Simulation summary

α-Nb2C [Pnma]; G₀W₀@r2SCAN; lifetime of electrons at 2 eV by G0W0 10.0 fs; inelastic mean free path of electrons at 2 eV by G0W0 4.8 nm; inelastic mean free path of electrons at 5 eV by G0W0 0.6 nm; lifetime of holes at 2 eV by G0W0 4.9 fs; inelastic mean free path of holes at 2 eV by G0W0 1.3 nm
Ag7 Cd1 [Fm-3m]; r²SCAN; product of λ and the phonons' mean square energy 28.1 meV²; logarithmic mean energy of the phonons that couple in r2SCAN, with any correction for spin-orbit coupling 11.4 meV
ferropseudobrookite (FeTi2O5); Boltzmann equation in r2SCAN; share of the lattice thermal conductivity that is tunnelling between modes at 300 K by the Boltzmann equation in r2SCAN 9.73 %; mean width of the phonons, as a share of their frequency, at 300 K by the Boltzmann equation in r2SCAN 3.40 %
Li1 N3 Si2 [Cmc2_1]; r2SCAN+rVV10; density 3.02 g/cm³; energy above competing phases -110 meV/atom; cohesive energy 5.65 eV/atom
Bi1 Ga2 Se4 [P4/nnc]; Boltzmann equation in r2SCAN+rVV10; share of the lattice thermal conductivity that is tunnelling between modes at 300 K by the Boltzmann equation in r2SCAN 4.45 %; ratio of the best direction's lattice thermal conductivity to the worst's at 300 K by the Boltzmann equation in r2SCAN 2.12; lattice thermal conductivity in its worst direction at 300 K by the Boltzmann equation in r2SCAN 2.23 W/(m K); mean width of the phonons, as a share of their frequency, at 300 K by the Boltzmann equation in r2SCAN 1.28 %; mean lattice thermal conductivity at 300 K by the Boltzmann equation in r2SCAN 3.07 W/(m K)
Ag1 Al1 S1 Se1 [I2_12_12_1]; HSE06; volume 23.0 Å³/atom
Sc3Co2Ge3 [Cmcm], (010) surface; r2SCAN+rVV10; surface energy 1.36 J/m2
Mg1 N2 Zr1 [I4_1/amd]; HSE06; volume 11.3 Å³/atom
CuAlSeS [Cc], (11-1) surface; r²SCAN; surface energy 0.52 J/m2
KSnAs [P63mc]; r²SCAN; electronic permittivity 8.81; lowest optical vibration at Γ 37 cm⁻¹; highest vibration at Γ, with the longitudinal shift 220 cm⁻¹; mean frequency of the polar vibrations 133 cm⁻¹
Ga6SnTe10 [C2], (111) surface, another cut; r2SCAN+rVV10; surface energy 0.33 J/m2
Ge3 Y1 [Cmcm], wavelength: 633, thickness: 10; GGA-PBEsol; least plasma energy over polarisations 3.03 eV; ratio of the second-greatest to the greatest of the three principal plasma energies 0.95; reflectance at 633 nm 67 %; plasmonic quality −ε1/ε2 at 633 nm 0.42; lightness L* 84; redness a* -1
Sb2TeSe2 [R-3m]; r2SCAN+rVV10; bulk modulus 34 GPa
Sn(OH)Cl [P-1]; r2SCAN+rVV10; energy of formation -1.22 eV/atom
Br2 Pt1 Te1 [P-1]; r2SCAN+rVV10; density 7.47 g/cm³; energy above competing phases 3 meV/atom; cohesive energy 3.30 eV/atom
ThSi2 [P6/mmm]; the Boltzmann equation for a metal (r2SCAN, scaled by Ziman's formula, with PBEsol's spin-orbit correction); phonon-limited resistivity at 77 K by Ziman's formula in r2SCAN, with any correction for spin-orbit coupling 2.18 μΩ cm
Cu1 Fe1 Na2 O4 [P2/m]; Boltzmann equation in r2SCAN+U; share of the lattice thermal conductivity that is tunnelling between modes at 300 K by the Boltzmann equation in r2SCAN+U 2.62 %; mean width of the phonons, as a share of their frequency, in r2SCAN+U at 300 K 1.4 %
Br2 Se1 Sn2 [R-3m]; r2SCAN+rVV10; volume 31.0 Å³/atom
Cd3 O2 S1 [Cc]; HSE06; calculated band gap 1.14 eV
ordered CdTe0.5Se0.5 [R3m]; HSE06+D3; calculated least direct gap 1.11 eV; calculated band gap with spin-orbit coupling 0.83 eV; density 5.87 g/cm³; energy above competing phases 20 meV/atom
B1 O3 Y1 [R-3c]; G₀W₀@r2SCAN (with r2SCAN's spin-orbit coupling added); calculated least direct gap by G0W0 with spin-orbit coupling 8.36 eV; calculated excess of the least direct gap over the band gap by G0W0 with spin-orbit coupling 0.32 eV
Au2 La1 Pt1 [C2/c], (11-2)-oriented surface; r²SCAN; work function 3.57 eV
SrLa2Bi2Mg3O12 [P1]; r2SCANh; electronic permittivity 4.08; lowest optical vibration at Γ 77 cm⁻¹; highest vibration at Γ, with the longitudinal shift 690 cm⁻¹
In2 Te8 Zn5 [C2], temperature: 300; r2SCAN+rVV10; lattice thermal conductivity along c at 300 K by the Boltzmann equation in r2SCAN 5.29 W/(m K)
N2 S3 Y4 [C2/m]; r²SCAN; volume 21.2 Å³/atom
Ba1 In2 Pd1 [Cmcm]; r2SCAN+rVV10; net moment 0.00 μB/atom
ordered Ga0.2Al0.8Sb [Imm2], temperature: 300, mass of: Ga, mass: 27.0; Boltzmann equation in r2SCAN, with Ga's mass set to 27; share of the lattice thermal conductivity that is tunnelling between modes at 300 K by the Boltzmann equation in r2SCAN, with one element's mass changed 0.67 %; share of the heat-carrying phonons' scattering that is by four-phonon collisions at 300 K by the Boltzmann equation in r2SCAN, with one element's mass changed 22.6 %; free path beyond which half of the heat is carried at 300 K by the Boltzmann equation in r2SCAN, with one element's mass changed 314.5 nm; lattice thermal conductivity along a at 300 K by the Boltzmann equation in r2SCAN, with one element's mass changed 53.65 W/(m K); lattice thermal conductivity along b at 300 K by the Boltzmann equation in r2SCAN, with one element's mass changed 41.58 W/(m K); lattice thermal conductivity along c at 300 K by the Boltzmann equation in r2SCAN, with one element's mass changed 50.24 W/(m K)
In1 O6 Y3 [Pnnm]; r²SCAN; bulk modulus 168 GPa
wurtz-stannite Cu2CdSiS4; r2SCAN+rVV10; density 4.35 g/cm³; energy above competing phases -16 meV/atom; cohesive energy 3.98 eV/atom; vs observed: density = 4.27 g/cm³ (orthorhombic, X-ray density)
Ir2 Pt1 Sc4 [Fd-3m]; r²SCAN; calculated band gap 0.00 eV
Sb1 Si1 Te3 [R-3]; r2SCAN+rVV10, quasi-harmonic to first order; mean linear thermal expansion at 300 K by r2SCAN 11.9 10⁻⁶/K; mean linear thermal expansion from 300 to 1000 K by r2SCAN 12.1 10⁻⁶/K; mean Grüneisen parameter at 300 K by r2SCAN 0.63; thermal pressure coefficient at 300 K by r2SCAN 0.75 MPa/K
Cu1 Ge1 In1 S4 [I-4]; HSE06 with spin-orbit coupling; calculated band gap 2.43 eV